Simulation summary

Mg5Rh2Pd (space group Pbam, No. 55)
functional: DFT-r2SCAN
optical absorption per unit volume of a small spherical particle in water between 400 and 700 nm: 19 μm²/μm³
optical absorption per unit volume of a small spherical particle in water between 700 and 1350 nm: 6.6 μm²/μm³

Ti3Ru4Ga (space group R-3m, No. 166)
functional: DFT-r2SCAN
optical absorption per unit volume of a small spherical particle in water between 400 and 700 nm: 6.3 μm²/μm³
optical absorption per unit volume of a small spherical particle in water between 700 and 1350 nm: 2.0 μm²/μm³

Ir4Zn2GaGe (space group P4/mmm, No. 123)
functional: DFT-r2SCAN
optical absorption per unit volume of a small spherical particle in water between 400 and 700 nm: 14 μm²/μm³
optical absorption per unit volume of a small spherical particle in water between 700 and 1350 nm: 6.9 μm²/μm³

Pu2RuPb (space group P4/mmm, No. 123)
functional: DFT-r2SCAN
optical absorption per unit volume of a small spherical particle in water between 400 and 700 nm: 12 μm²/μm³
optical absorption per unit volume of a small spherical particle in water between 700 and 1350 nm: 4.1 μm²/μm³

Y3Zr3IrTe2 (space group P-62m, No. 189)
functional: DFT-r2SCAN
optical absorption per unit volume of a small spherical particle in water between 400 and 700 nm: 17 μm²/μm³
optical absorption per unit volume of a small spherical particle in water between 700 and 1350 nm: 5.5 μm²/μm³

Zr3Cu3O (space group Fd-3m, No. 227)
functional: DFT-r2SCAN
optical absorption per unit volume of a small spherical particle in water between 400 and 700 nm: 19 μm²/μm³
optical absorption per unit volume of a small spherical particle in water between 700 and 1350 nm: 5.2 μm²/μm³

La6CoRu2Au (space group R3, No. 146)
functional: DFT-r2SCAN
optical absorption per unit volume of a small spherical particle in water between 400 and 700 nm: 14 μm²/μm³
optical absorption per unit volume of a small spherical particle in water between 700 and 1350 nm: 4.5 μm²/μm³

LaPdCd2 (space group Cmcm, No. 63)
functional: DFT-r2SCAN
optical absorption per unit volume of a small spherical particle in water between 400 and 700 nm: 16 μm²/μm³
optical absorption per unit volume of a small spherical particle in water between 700 and 1350 nm: 6.1 μm²/μm³

Ba2Pd3Zn (space group Pmm2, No. 25)
functional: DFT-r2SCAN
optical absorption per unit volume of a small spherical particle in water between 400 and 700 nm: 19 μm²/μm³
optical absorption per unit volume of a small spherical particle in water between 700 and 1350 nm: 7.7 μm²/μm³

Zr2RhZn (space group P4/mmm, No. 123)
functional: DFT-r2SCAN
optical absorption per unit volume of a small spherical particle in water between 400 and 700 nm: 17 μm²/μm³
optical absorption per unit volume of a small spherical particle in water between 700 and 1350 nm: 5.1 μm²/μm³

DyPd2Ga (space group Pnma, No. 62)
functional: DFT-r2SCAN
optical absorption per unit volume of a small spherical particle in water between 400 and 700 nm: 18 μm²/μm³
optical absorption per unit volume of a small spherical particle in water between 700 and 1350 nm: 5.6 μm²/μm³

ordered Sr0.5Ca0.5Ni2Si (space group P-6m2, No. 187)
functional: DFT-r2SCAN
optical absorption per unit volume of a small spherical particle in water between 400 and 700 nm: 27 μm²/μm³
optical absorption per unit volume of a small spherical particle in water between 700 and 1350 nm: 5.9 μm²/μm³

tetragonal GdSi2
functional: DFT-r2SCAN
optical absorption per unit volume of a small spherical particle in water between 400 and 700 nm: 17 μm²/μm³
optical absorption per unit volume of a small spherical particle in water between 700 and 1350 nm: 4.1 μm²/μm³

Fe2CoZn (space group P4/mmm, No. 123)
functional: DFT-r2SCAN
optical absorption per unit volume of a small spherical particle in water between 400 and 700 nm: 16 μm²/μm³
optical absorption per unit volume of a small spherical particle in water between 700 and 1350 nm: 3.5 μm²/μm³

CuSnP2 (space group I-42d)
functional: DFT-r2SCAN
optical absorption per unit volume of a small spherical particle in water between 400 and 700 nm: 12 μm²/μm³
optical absorption per unit volume of a small spherical particle in water between 700 and 1350 nm: 19 μm²/μm³

CaMoB3 (space group P21/m)
functional: DFT-r2SCAN
optical absorption per unit volume of a small spherical particle in water between 400 and 700 nm: 17 μm²/μm³
optical absorption per unit volume of a small spherical particle in water between 700 and 1350 nm: 6.1 μm²/μm³

zinc blende HgSe (space group F-43m, No. 216)
functional: r2SCAN+rVV10
optical absorption per unit volume of a small spherical particle in water between 400 and 700 nm: 13 μm²/μm³
optical absorption per unit volume of a small spherical particle in water between 700 and 1350 nm: 3.3 μm²/μm³

Mg2Au4GaSn (space group R-3m, No. 166)
functional: DFT-r2SCAN
optical absorption per unit volume of a small spherical particle in water between 400 and 700 nm: 8.3 μm²/μm³
optical absorption per unit volume of a small spherical particle in water between 700 and 1350 nm: 2.2 μm²/μm³

YCuSn (space group Pnma, No. 62)
functional: DFT-r2SCAN
optical absorption per unit volume of a small spherical particle in water between 400 and 700 nm: 15 μm²/μm³
optical absorption per unit volume of a small spherical particle in water between 700 and 1350 nm: 4.8 μm²/μm³

Ba3Au2Zn2 (space group Immm, No. 71)
functional: DFT-r2SCAN
optical absorption per unit volume of a small spherical particle in water between 400 and 700 nm: 39 μm²/μm³
optical absorption per unit volume of a small spherical particle in water between 700 and 1350 nm: 6.1 μm²/μm³

MgBi (space group C2/m, No. 12)
functional: r2SCAN+rVV10
optical absorption per unit volume of a small spherical particle in water between 400 and 700 nm: 14 μm²/μm³
optical absorption per unit volume of a small spherical particle in water between 700 and 1350 nm: 3.8 μm²/μm³

Au6In (space group P4/mmm, No. 123)
functional: DFT-r2SCAN
optical absorption per unit volume of a small spherical particle in water between 400 and 700 nm: 27 μm²/μm³
optical absorption per unit volume of a small spherical particle in water between 700 and 1350 nm: 2.0 μm²/μm³

CaZn2Sn2 (space group P4/nmm, No. 129)
functional: DFT-r2SCAN
optical absorption per unit volume of a small spherical particle in water between 400 and 700 nm: 9.5 μm²/μm³
optical absorption per unit volume of a small spherical particle in water between 700 and 1350 nm: 5.5 μm²/μm³

CaBe2Ge2-type TbIr2Si2
functional: DFT-r2SCAN
optical absorption per unit volume of a small spherical particle in water between 400 and 700 nm: 18 μm²/μm³
optical absorption per unit volume of a small spherical particle in water between 700 and 1350 nm: 6.6 μm²/μm³